DFT results

| formula | space group | case | method | result | experiment |
|---|---|---|---|---|---|
| In2Sb2S3Se3 | #160 | +1% biaxial strain in the (0001) plane | HSE06+D3(BJ) | calculated smallest valence-to-conduction band gap at the same k-point 1.347 eV; strain energy 1.770 meV/atom; average in-plane stress (σxx + σyy)/2 (tensile > 0) 1.196 GPa | - |
| Lu2AlGaN4 | C2/m | - | DD-RSH-CAM | calculated smallest valence-to-conduction band gap at the same k-point 3.256 eV | - |
| LiNa2CuO2 | I4/mmm | - | DSH | calculated smallest valence-to-conduction band gap at the same k-point 5.337 eV | - |
| Sb2S3 | P21/c | +1.6% biaxial strain in the (010) plane | HLE17 | calculated smallest valence-to-conduction band gap at the same k-point 2.126 eV | unstrained Sb2S3 (Pnma): smallest direct gap 1.72 eV (single crystal, optical absorption) |